crystal & symmetry & system & functional & remark & result \\
\hline
BTaSi$_2$ & R3m & P = 8 GPa & DFT (PBE) & - & DOS within ~0.2 eV of E$_F$ 0.369 states/eV per atom; mean magnitude of the group velocity on the Fermi surface 5.890 10⁵ m/s \\
BaAu$_4$Bi$_2$ & R$\bar{3}$m & - & DFT (r2SCAN) & - & DOS within ~0.2 eV of E$_F$ 0.302 states/eV per atom \\
LaI$_2$ & - & two-dimensional (2D) nanosheet & DFT (PBEsol) & - & lowest ω$_{opt}$(Γ) (< 0 if imaginary) 71.51 cm^-1 \\
TiSiO$_4$ & C2 & - & CHGNet 0.3.0 (machine-learned potential) & - & volume per atom 20.8 Å3/atom \\
CaH2O2 & - & sheet, +1.5% biaxial strain in its plane & PET-OMat-S (machine-learned potential) & - & lowest ω$_{opt}$(Γ) (< 0 if imaginary) 230.7 cm^-1 \\
Ni2CoPd & P-6m2 & - & SevenNet-0 (machine-learned potential) & - & volume per atom 12.2 Å3/atom \\
YScAl$_2$N$_4$ & P2/m & under biaxial strain of -1% in the (001) plane & HSEsol & doubtful: the k-points may have missed a band edge, or a crossing of bands & calculated VBM–CBM gap 1.60 eV \\
SnAg2Cu & Fm-3m & at 12 GPa & DFT (PBE) & - & volume per atom 16.3 Å3/atom \\